DFT results

Within PBEsol, thortveitite-type scandium disilicate is found to have an average distance from Sc to its 6 nearest neighbors of 2.117 Å.